Computed values

compound	symmetry	system	functional	result
Sr2Cu2GeSi	P4mm, no. 99	-	PBEsol	ρλ figure of merit for basal-plane transport 11.85 10⁻¹⁶ Ω m²; c-axis resistivity–mean free path product 87.11 10⁻¹⁶ Ω m²; Voigt-Reuss-Hill Poisson ratio ν_VRH 0.231; longitudinal sound velocity vl (polycrystalline) 4.188 km/s; transverse acoustic velocity vT in polycrystalline form 2.476 km/s; elastic Debye temperature θD 294.1 K
HfCuNi	I4mm	on the lattice of HfPdNi	r2SCAN	ρλ figure of merit for basal-plane transport 13.47 10⁻¹⁶ Ω m²; c-axis resistivity–mean free path product 17.93 10⁻¹⁶ Ω m²
LuPt3B	P4mm	-	PBEsol	ρλ figure of merit for basal-plane transport 22.45 10⁻¹⁶ Ω m²; c-axis resistivity–mean free path product 18.78 10⁻¹⁶ Ω m²; Voigt-Reuss-Hill Poisson ratio ν_VRH 0.376; longitudinal sound velocity vl (polycrystalline) 4.119 km/s; transverse acoustic velocity vT in polycrystalline form 1.839 km/s; elastic Debye temperature θD 249.2 K
CaRhN	P4/mmm	-	PBEsol	ρλ figure of merit for basal-plane transport 36.36 10⁻¹⁶ Ω m²; c-axis resistivity–mean free path product 4.228 10⁻¹⁶ Ω m²
fcc Ir	Fm-3m	-1.5% uniaxial strain along [111]	r²SCAN+D3(BJ)	ρλ figure of merit for basal-plane transport 3.654 10⁻¹⁶ Ω m²; c-axis resistivity–mean free path product 3.794 10⁻¹⁶ Ω m²; strain energy 6.740 meV/atom; stress along the uniaxial loading direction (positive for tension) -10.45 GPa
Ca4CdAs	P4/mmm, no. 123	-	PBEsol	ρλ figure of merit for basal-plane transport 23.76 10⁻¹⁶ Ω m²; c-axis resistivity–mean free path product 71.94 10⁻¹⁶ Ω m²; Voigt-Reuss-Hill Poisson ratio ν_VRH 0.296
MgAgCu2	I-4m2, no. 119	-	r2SCAN	ρλ figure of merit for basal-plane transport 8.191 10⁻¹⁶ Ω m²; c-axis resistivity–mean free path product 7.503 10⁻¹⁶ Ω m²
ordered LaIn0.5Al0.5	P4/mmm, no. 123	-	r2SCAN	ρλ figure of merit for basal-plane transport 33.83 10⁻¹⁶ Ω m²; c-axis resistivity–mean free path product 32.49 10⁻¹⁶ Ω m²
TiHfNiAu	P4mm	-	r2SCAN	ρλ figure of merit for basal-plane transport 11.40 10⁻¹⁶ Ω m²; c-axis resistivity–mean free path product 19.03 10⁻¹⁶ Ω m²
SrLaPt2Ga2	P-3m1	-	PBEsol	ρλ figure of merit for basal-plane transport 12.93 10⁻¹⁶ Ω m²; c-axis resistivity–mean free path product 17.76 10⁻¹⁶ Ω m²; Voigt-Reuss-Hill Poisson ratio ν_VRH 0.372; longitudinal sound velocity vl (polycrystalline) 3.380 km/s; transverse acoustic velocity vT in polycrystalline form 1.525 km/s; elastic Debye temperature θD 180.7 K
Al2LaInSi	I4mm, no. 107	-	PBEsol	ρλ figure of merit for basal-plane transport 17.59 10⁻¹⁶ Ω m²; c-axis resistivity–mean free path product 12.95 10⁻¹⁶ Ω m²; Voigt-Reuss-Hill Poisson ratio ν_VRH 0.391
NbAl	P63/mmc, no. 194	-	r2SCAN	ρλ figure of merit for basal-plane transport 8.689 10⁻¹⁶ Ω m²; c-axis resistivity–mean free path product 20.45 10⁻¹⁶ Ω m²